Calculated properties

crystal	symmetry	case	functional	remark	result
Cu3Au-type Ni$_3$Sn	-	Ag on the Sn site, 1 in 8	HSE06	-	near-Fermi-level density of states (DOS, window half-width ≈ 0.4 eV) 0.645 states/eV per atom
Sc$_3$Pd$_4$Ag	R$\bar{3}$m, #166	neutral missing Sc atom (14-fold site), 32-atom cell	r2SCAN	-	near-Fermi-level density of states (DOS, window half-width ≈ 0.4 eV) 0.538 states/eV per atom
Zr$_3$TiNi$_4$In$_2$Sb$_2$	C2, #5	-	r2SCAN+rVV10	doubtful	electron effective mass m* 0.57 m_e
NiVO$_4$	C2/m, #12	(001) slab, 18.0 Å film	r2SCAN+rVV10	-	magnetization M 0.17 Bohr magnetons per atom